First-principles data

PBE run on In3GaSe3S, isolated sheet, +1.2% equibiaxial in-plane strain finished: electron affinity = 4.29 eV
r2SCAN run on Bi2Se2Te, sheet (remark: doubtful) finished: electron affinity = 5.03 eV
HSEsol run on chromium oxide bromide, isolated sheet (remark: doubtful: the step to a band edge, which was taken from another method's bands, may not hold here) finished: electron affinity = 4.21 eV
HSE06@PBE run on stannic selenide, isolated sheet, +0.5% equibiaxial in-plane strain finished: electron affinity = 5.13 eV
revTPSS run on SnGeSe2, sheet, +2% biaxial strain in its plane (remark: doubtful) finished: electron affinity = 3.63 eV
LDA run on ZrS3, sheet finished: electron affinity = 5.16 eV
PBEsol run on Sb2S3, sheet, +4.8% uniaxial strain along a shortest lattice vector finished: electron affinity = 5.51 eV
LDA run on SnGeSeTe, isolated sheet, +0.8% in-plane uniaxial strain perpendicular to the shortest lattice vector (remark: doubtful) finished: electron affinity = 3.56 eV
PBE0@PBE run on In5GaSe6, sheet, +1.5% biaxial strain in its plane finished: electron affinity = 4.05 eV
r2SCAN run on moly disulfide, isolated sheet, uniaxial ε = +1% along the shortest lattice translation finished: electron affinity = 4.42 eV
PBEsol run on elemental phosphorus, isolated sheet finished: electron affinity = 4.25 eV
HSE06 run on SnPtS4, isolated sheet finished: electron affinity = 4.62 eV
HSE03 run on GeSb2STe3, isolated sheet, +3% in-plane uniaxial strain perpendicular to the shortest lattice vector (remark: doubtful) finished: electron affinity = 4.95 eV
HSEsol run on WMoSe4, isolated sheet, uniaxially strained in-plane by +2.25%, normal to a shortest lattice vector, remaining dimensions unchanged finished: electron affinity = 3.89 eV
HSEsol run on PbSb2Te4, isolated sheet finished: electron affinity = 4.32 eV
PBEsol run on As2Sb2S3Te3, sheet finished: electron affinity = 4.57 eV